{"compound": "La3BiS6", "space_group": "No. 148", "method": "DFT-HSE06", "theoretical least direct gap [eV]": 3.21}
{"compound": "Ga2SnTe", "space_group": "No. 122", "method": "DFT-HSE06", "theoretical least direct gap [eV]": 0.57, "density [g/cm³]": 5.33, "energy above competing phases [meV/atom]": 33}
{"compound": "ZnGeAsP", "space_group": "No. 24", "method": "DFT-HSE06", "theoretical least direct gap [eV]": 1.68}
{"compound": "LaAgZnAs2", "space_group": "P3m1", "method": "DFT-HSE06", "theoretical least direct gap [eV]": 0.82}